monoclinic Ga2O3, Zn–Fe defect pair (Zn_Ga–Fe_Ga), charge +1, spin 3/2, on the Ga site with 4 O at a mean 1.84 Å and the Ga site with 6 O at a mean 2.00 Å, about C1 symmetry, nucleus: Ga with 6 O at 1.91 to 2.16 Å, 3.09 Å from the atom with the most spin | DFT-HSE06 (remark: the ground state is unsure; the isotropic part lacks core polarization) | principal ⁶⁹Ga hyperfine value (smallest in size): 7.08 MHz | principal ⁶⁹Ga hyperfine value (middle in size): 7.43 MHz | principal ⁶⁹Ga hyperfine value (largest in size): 12.0 MHz
α-quartz SiO2(0001) surface bearing 9.7 F/nm², after uptake of 0.7 HF/nm², 1.44 nm^2 surface supercell | r2SCAN+rVV10 (remark: a rebuilt layer, which a real surface needn't reach) | mean Bader charge before the modification (lifted surface O bonded to 1 H of the added atoms): -1.68 e | mean Bader charge after the modification (lifted surface O bonded to 1 H of the added atoms): -1.45 e | mean length of the intact back bonds to Si before the modification (lifted surface O bonded to 1 H of the added atoms): 1.611 Å | mean length of the intact back bonds to Si after the modification (lifted surface O bonded to 1 H of the added atoms): 1.600 Å
adlayer of MeCp on Si-terminated HfSi(210) (axes b < c < a), cell cross-section 2.14 nm^2 | optB88-vdW//rev-vdW-DF2 (remark: not checked against measurements) | mean formation energy per adsorbate (3.3 per nm², against CH4(g) and H2(g)): 5.23 eV
amorphous InGaZnO4, Zn atom (neighbours O at 1.89, 1.91, 1.91 and 2.47 Å; nearest metal Ga at 2.92 Å; 4.52 Å from the defect) at an O vacancy holding one H (charge 0; as H on metal; the missing O was bonded to 3 In and 1 Zn; nearest metals Zn at 1.8 Å, In at 2.2 Å, In at 2.4 Å, In at 2.6 Å and Zn at 3.0 Å) | HSE06 on r2SCAN geometries (remark: a learned potential made the glass; it may ionize in a larger cell; this form is never the stable one in HSE06) | net s spin on the atom (in its PAW sphere): 0.004 electrons | net p spin on the atom (in its PAW sphere): 0.010 electrons | net d spin on the atom (in its PAW sphere): 0.009 electrons
In-Ga-Zn oxide (amorphous, 3:1:1 metal atomic ratio), In atom (bonded to 6 O; 3.98 Å from the defect) at an O vacancy (charge 0; the missing O was bonded to 2 In, 1 Ga and 1 Zn; nearest metals Ga at 1.4 Å, In at 2.0 Å, In at 2.2 Å, Zn at 2.6 Å and Ga at 3.2 Å) | HSE06 on r2SCAN geometries (remark: such values missed their lab check, which had only other elements; a learned potential made the glass; it may ionize in a larger cell) | quadrupole coupling C_Q of ¹¹⁵In: 224 MHz
surface reaction Al(CH3CH(CH2)CH3)2Cl(ads) → Al(CH3CH(CH2)CH3)2(ads) + Cl(ads) on Ni2Al3(10-11) with Al termination | rev-vdW-DF2 | Al-Cl distance in the transition state (breaking bond): 2.88 Å | magnitude of the transition state's imaginary frequency (rigid slab): 82 cm-1 | net Bader charge on the adsorbate in the transition state: -1.33 e | zero-point correction to the forward barrier: 0.03 eV
wurtzite GaN (P63mc), B on Ga's site next to Ca on Ga's site, charge 0, Cs symmetry, local vibrational mode: the 3rd highest of 9, mostly of atoms other than the defect's B | DFT-r2SCAN | harmonic wavenumber: 838 cm-1 | harmonic wavenumber (¹⁰B in place of ¹¹B at the defect's B): 840 cm-1
clean AlAs(001)-c(4×4)β, reaction In(CH3)3(g) → In(CH3)2* + CH3* (dissociative adsorption) at the two atoms of one dimer (bare As and bare As), dimer in the middle of its block, 1.28 nm² surface cell | RPBE//r2SCAN+rVV10 (remark: not checked against measurements) | adsorption energy before reaction (negative if bound): 0.22 eV | reaction energy (from the separated reactants to the product, at the best site found): -0.30 eV
Cp/Pt(111) | rev-vdW-DF2 (remark: this method missed its lab check) | formation energy (against CH4(g) and H2(g)): 3.92 eV
amorphous oxide of In and Ga in the atomic ratio 3:1, O atom (bonded to 2 In and 1 Ga; 3.53 Å from the defect) at an O vacancy (charge +2; the missing O was bonded to 4 In; nearest metals In at 2.2 Å, In at 2.4 Å, In at 2.7 Å, In at 2.7 Å and In at 3.3 Å) | HSE06 on r2SCAN geometries (remark: such values missed their lab check; a learned potential made the glass; includes a lasting rearrangement of the glass) | quadrupole coupling C_Q of ¹⁷O: 6.11 MHz
elementary step CH2C(O)CHC(CH)O* + O* → CHC(O)CHC(CH)O* + OH* on Ir(100) | optB88-vdW//rev-vdW-DF2 (remark: not checked against measurements) | reaction energy (each species adsorbed separately): -0.08 eV
4H-SiC, defect pair of a vanadium dopant on a Si site and a Sc dopant on a Si site, 4H polytype, charge -1, spin 1/2, on the quasi-cubic site of Si and the quasi-cubic site of Si, about C1 symmetry, nucleus: V with 4 C at 1.88 to 2.00 Å, part of the defect and with the most spin | DFT-HSE06 (remark: transition-metal guests' couplings missed their lab check; the orbital term is left out, and may be large) | principal ⁵¹V hyperfine value (smallest in size): 18.9 MHz | principal ⁵¹V hyperfine value (middle in size): 32.7 MHz | principal ⁵¹V hyperfine value (largest in size): -250 MHz | core-polarization part of the isotropic ⁵¹V hyperfine coupling: -252 MHz
the gas-phase ligand exchange TaI5 + SiCl4 → TaClI4 + SiCl3I | transition-state theory with Eckart tunneling on PBE0-D3(BJ)//ωB97X-D3(BJ) (remark: not checked against measurements) | log10 of the rate constant in cm³ molecule⁻¹ s⁻¹ (100 °C, high-pressure limit): -27.4 | log10 of the rate constant in cm³ molecule⁻¹ s⁻¹ (200 °C, high-pressure limit): -24.8 | log10 of the rate constant in cm³ molecule⁻¹ s⁻¹ (300 °C, high-pressure limit): -23.2 | log10 of the rate constant in cm³ molecule⁻¹ s⁻¹ (400 °C, high-pressure limit): -22.0
NH3-promoted hydrolytic Si-H bond rupture in the SiH2(GeH3)-H cluster of SiGe in water, explicit solvation by 3 further H2O, 1 mol dm⁻³ etchant, by an associative mechanism | r2SCAN-D4/SMD//B3LYP-D4 (remark: this method missed its lab check; the change with temperature is unreliable) | log10 of the Eyring rate per bond in s⁻¹ (80 °C, 1 mol/L of etchant): -0.2
hafnium nitride (HfN) (Fm-3m), Rh at an interstitial site (Rh_i) | DFT-r2SCAN (remark: not checked against measurements; it pushes an atom of N off its site) | solution energy (against bulk Rh): 8.14 eV
surface reaction Mo(CH2CHCHCH2)3_ads → Mo(CH2CHCHCH2)2(CH2CHCCH2)_ads + H_ads on Mo(110) with 1.7 × 10¹⁴ cm⁻² of preadsorbed CH2CHCHCH2, cell cross-section 1.75 nm^2 | r2SCAN+rVV10//rev-vdW-DF2 (remark: the same calculation in rev-vdW-DF2 missed its lab check on clean surfaces' barriers; any barrier to entering the layer is left out) | energy of the transition state relative to the gas-phase reactant: -3.69 eV
6-atom aluminum cluster on the bare (110) surface of rutile TiO2, lowest-energy geometry found, no chemical reaction with the support | r2SCAN+rVV10 (remark: this method missed its lab check; a much lower form counts as reacted only by a slightly stretched bond; includes a change of depth between the clusters; rests on an intact structure that is metastable against reacting with the surface; depends on the slab's thickness) | energy to split into adsorbed clusters of 4 and 2 atoms: -5.48 eV | energy to split into adsorbed clusters of 3 and 3 atoms: -5.39 eV
ferroelectric LiTaO3, Re dopant on a Ta site (Re_Ta) | DFT-HSE06 | emission width at 300 K (hole capture at charge +1): 0.74 eV
product complex of the gas-phase protolysis MnCp2 + HCOOH → Mn(HCOO)Cp + CpH, sextet | ωB97X-D3(BJ) (remark: a ground state's spin is unsure) | entropy at 298 K and 1 bar relative to the separated reactants: -148.4 J/(mol K)
the gas-phase protolysis ReF6 + HCOOH → Re(HCOO)F5 + HF | transition-state theory with Eckart tunneling on r2SCAN-D4//ωB97X-D3(BJ) (remark: the same calculation in ωB97M-V missed its lab check on rates; strong spin-orbit coupling is left out) | log10 of the rate constant in cm³ molecule⁻¹ s⁻¹ (100 °C, high-pressure limit): -20.2 | log10 of the rate constant in cm³ molecule⁻¹ s⁻¹ (200 °C, high-pressure limit): -19.1 | log10 of the rate constant in cm³ molecule⁻¹ s⁻¹ (300 °C, high-pressure limit): -18.4 | log10 of the rate constant in cm³ molecule⁻¹ s⁻¹ (400 °C, high-pressure limit): -17.8
clean TiN(100) surface, ordered monolayer of the phosphonic acid C6H6F9O3P (R-PO(OH)2 → RPO3H* + ½ H2, R = 1H,1H,2H,2H-perfluorohexyl), 3.74 × 10¹⁴ molecules/cm², 2 per cell | optB88-vdW on rev-vdW-DF2 geometries (remark: not checked against measurements; noisy by about 0.05 eV) | work function of the uncoated surface: 3.18 eV
a bilayer of MoSSe (S-Mo-Se from the bottom) on MoSSe (Se-Mo-S from the bottom) in AbA AbA stacking, under a vertical pressure of 8 GPa, sites lettered from the bottom, anions in capitals | rev-vdW-DF2 (remark: not checked against measurements; sensitive to the choice of valence shells) | energy (enthalpy) relative to AbA BcB stacking: 349.65 meV per unit cell | interlayer spacing between the facing atomic planes: 3.092 Å
bond scission of adsorbed CH3 that gives CH2* and H* on rhodium (100) | harmonic transition-state theory on r2SCAN+rVV10//rev-vdW-DF2 (remark: the same calculation in rev-vdW-DF2 missed its lab check on barriers) | log10 of the forward rate constant in s⁻¹ (200 °C): 10.2 | log10 of the forward rate constant in s⁻¹ (300 °C): 10.7 | log10 of the forward rate constant in s⁻¹ (400 °C): 11.1 | log10 of the backward rate constant in s⁻¹ (300 °C, per site at unit coverages): 6.5
the gas-phase oxidative addition IrCl3 + HI → IrHCl3I | ωB97M-V//ωB97X-D3(BJ) (remark: this method missed its lab check on activation energies; strong spin-orbit coupling is left out) | activation enthalpy at 298 K (from separated reactants, triplet path): -33.9 kJ/mol